First-principles data

## argutite (GeO2), vacancy-vacancy pair (VGe–VO), charge -1, spin 1/2, about Cs symmetry, nucleus: Ge with 6 O at 1.87 to 1.90 Å, 1.9 Å from the atom with the most spin
PBEsol on HSE06 geometries results
nuclear quadrupole coupling constant CQ of ⁷³Ge: 9.48 MHz
∫(ρ↑ − ρ↓) dV over the atom's Voronoi cell: -0.006 electrons

## β-Si3N4 (space group P63/m), Ge on Si's site next to a vacancy of N, charge -2, spin 1/2, on the N site with 3 Si at a mean 1.74 Å, about Cs symmetry, nucleus: Ge with 3 N at 2.01 to 2.15 Å and 2 Si at 2.43 Å, part of the defect and with the most spin
DD-PBE0 on HSE06 geometries results
nuclear quadrupole coupling constant CQ of ⁷³Ge: 44.4 MHz
∫(ρ↑ − ρ↓) dV over the atom's Voronoi cell: 0.339 electrons

## corundum (Al2O3), germanium-vacancy pair (GeAl–VAl), charge 0, spin 1, about C1 symmetry, nucleus: Ge with 6 O at 1.84 to 1.95 Å, part of the defect, 3.81 Å from the atom with the most spin
PBEsol on HSE06 geometries results
remark: the ground state is unsure
nuclear quadrupole coupling constant CQ of ⁷³Ge: -6.80 MHz
∫(ρ↑ − ρ↓) dV over the atom's Voronoi cell: 0.000 electrons

## quartz (SiO2) (space group P3221), germanium-vacancy pair (GeSi–VO), charge -1, spin 1/2, about C1 symmetry, nucleus: Ge with 3 O at 1.84 to 1.87 Å and 1 Si at 2.62 Å, part of the defect and with the most spin
DD-PBE0 on HSE06 geometries results
remark: a lower, rearranged state exists
nuclear quadrupole coupling constant CQ of ⁷³Ge: 58.1 MHz
∫(ρ↑ − ρ↓) dV over the atom's Voronoi cell: 0.351 electrons

## α-GaN, germanium-vacancy pair (GeGa–VGa), charge 0, spin 1, about C1 symmetry, nucleus: Ge with 4 N at 1.79 to 1.91 Å, part of the defect, 5.12 Å from the atom with the most spin
hybrid DFT (HSE06) results
nuclear quadrupole coupling constant CQ of ⁷³Ge: 37.7 MHz
asymmetry of the EFG tensor: 0.19
∫(ρ↑ − ρ↓) dV over the atom's Voronoi cell: 0.000 electrons